Computed values

## GaIr2O6 (No. 150)
r2SCAN results
elastic constant (C11): 428 GPa
elastic constant (C12): 205 GPa
elastic constant (C13): 203 GPa
elastic constant (C33): 278 GPa
elastic constant (C44): 161 GPa
elastic constant (C14): -4.7 GPa

## MgAg6Zn2 (No. 15)
r2SCAN results
quadrupole coupling size (Zn): 2.44 MHz
highest NQR line (Zn): 0.661 MHz

## C8H14B2F8N2 (No. 14)
r2SCAN+rVV10 results
electron mass (along b): 12 m_e
electron mass (at 6° from a): 18 m_e
electron mass (at 6° from the normal to the ab plane): 38 m_e

## In(O2)F4 (No. 12)
r2SCAN+rVV10 results
bulk over shear modulus: 2.49
longitudinal sound speed: 5.15 km/s
transverse sound speed: 2.63 km/s
mean sound speed: 2.95 km/s
Debye temperature: 384 K
minimum lattice thermal conductivity: 1.1 W/(m K)

## LaNiPdSb2 (No. 129)
r2SCAN results
energy of formation: -0.82 eV/atom

## CaRh2In9 (No. 191)
r2SCAN results
interband ε2 (3 eV): 14
interband ε2 (5 eV): 5.2

## Fr2PtI6 (Fm-3m)
r2SCAN + spin-orbit coupling results
r2SCAN gap with the coupling: 0.57 eV

## SrAg9Bi2 (R-3m)
r2SCAN results
states at the Fermi level: 0.44 per eV per atom

## Sr8Pd2Pt (No. 12)
r2SCAN results
volume: 40.5 Å³/atom

## Ca6MgNi (No. 166)
r2SCAN results
volume: 36.8 Å³/atom

## La2Rh3AuGe4 (No. 115)
r2SCAN results
electrons per atom (filled shells, La 5d): 2.1
band centre from the Fermi level (filled shells, La 5d): -2.59 eV
electrons per atom (filled shells, La 4f): 0.2
band centre from the Fermi level (filled shells, La 4f): -1.84 eV
electrons per atom (filled shells, Rh 4d): 8.4
band centre from the Fermi level (filled shells, Rh 4d): -2.54 eV

## HfRhPdGa (F-43m)
r2SCAN results
volume: 15.8 Å³/atom